First-principles data

r2SCAN meta-GGA gives Cd₂SnGeO₆ [R3] ((0001) biaxial strain, ε = +1%) a mh* (harmonic average over directions) of 2.244 m_e.
DFT (PBEsol) predicts that GeSiO4 [P21] (at 3 GPa) has a mh* (harmonic average over directions) of 2.181 m_e.